Computed values

According to dielectric-dependent PBE0, amorphous Si0.7Hf0.3O1.22N0.52 in contact with Si (remark: a learned potential made the glass; this method failed its lab check) has a computed electronic band gap of the insulating layer of 6.222 eV. At the r2SCAN+rVV10 level, Fm-3m InTe(111) on C2/c CaAl4O7(110) (remark: this method failed a lab check: work of separation) shows a work of separation of 0.91 J/m2. According to r2SCAN with HSE06 band edges, a NbAl3 contact on c-BN(001) (remark: this method failed its lab check) has an n-type SBH of 3.31 eV and a p-type SBH of 2.47 eV. According to r²SCAN, Pt_Co at the B-type CoSi2(111)/Si(111) interface (at a coverage of 0.65 × 10¹⁴ atoms cm⁻²) (remark: an idealized interface; this method failed its lab check) has an electron Schottky barrier height shift, doped minus undoped of -0.04 eV. At the r2SCAN+rVV10 level, a film of Cu(110) on cubic CdSe(110) (remark: this method failed a lab check: work of separation) shows a work of separation of 1.45 J/m2. At the a dielectric-dependent hybrid + SOC level, BaZrO3/Sr0.5Pb0.5HfO3 on Sr0.5Pb0.5HfO3(001) shows a barrier height for holes going from BaZrO3 to Sr0.5Pb0.5HfO3 of -1.140 eV, a computed bandgap of BaZrO3 of 5.292 eV and a computed bandgap of Sr0.5Pb0.5HfO3 of 4.271 eV. According to r2SCAN+rVV10 with HSE06 band edges, Re(10-10)/monolayer MoSe2 (remark: this method failed a lab check: a barrier's change between two contacts, against spectra) has an n-type SBH of 0.727 eV and a p-type SBH of 1.078 eV. According to r²SCAN, an YSb contact on AlN(10-10) has an interfacial energy σ of 1.99 J/m2. According to HSE06 + SOC, the junction between Ge0.90625Sn0.09375 and Si0.25Ge0.75, (110) orientation, at the in-plane lattice constant of Ge has a barrier height for electrons going from Ge0.90625Sn0.09375 to Si0.25Ge0.75 of 0.115 eV, a barrier height for holes going from Ge0.90625Sn0.09375 to Si0.25Ge0.75 of 0.371 eV, a computed bandgap of Ge0.90625Sn0.09375 of 0.364 eV and a computed bandgap of Si0.25Ge0.75 of 0.850 eV. At the r2SCAN+rVV10 with HSE06 band edges level, a Pt2Te3(0001) contact to CaSnF6(01-12) (remark: this method failed a lab check: a barrier's change between two metals on one substrate) shows an n-type SBH of 1.30 eV and a p-type SBH of 6.67 eV. At the r²SCAN level, MoRu on amorphous Al2O3 (remark: a learned potential made the glass; this method failed a lab check: effective work function on HfO₂) shows an effective work function of the metal on the dielectric of 4.084 eV. According to r2SCAN+rVV10 with HSE06 band edges, the SrAs(10-10)/rhombohedral MoS2(0001) interface has a barrier height for holes going from SrAs to MoS2 of 0.65 eV and a barrier height for electrons going from MoS2 to SrAs of -0.19 eV.